First-principles data

crystal; space group; functional; mean distance from the Na site to its 3 nearest neighbours [Å]
NaSnH; P21/m; HSE06; 2.496